Calculations on benzotriazole adsorbed on bare monoclinic HfO2(-111) (associative (non-dissociative) adsorption at 0.76 nm⁻²) with r2SCAN+rVV10 (remark: at best metastable, as a reacted form is lower in r2SCAN+rVV10) yield a shortest N(adsorbate)-Hf(surface) bond length of 2.45 Å and a largest adsorption-induced change in N-N bond length of -0.036 Å.